First-principles data

At the r2SCAN+rVV10 level, famatinite (Cu₃SbS₄) shows a magnetic moment per atom of 0.00 μ_B/atom.
According to r²SCAN, Cr₃MoSe₆ (R3̄, rhombohedral) has a magnetic moment per atom of 0.00 μ_B/atom.
At the r2SCAN+rVV10 level, Ba₃PCl₃ (Pm3̄m, cubic) shows a magnetic moment per atom of 0.00 μ_B/atom.
At the r²SCAN level, La₂Ni₃Pb₂ (R3̄m, rhombohedral) shows a magnetic moment per atom of 0.00 μ_B/atom.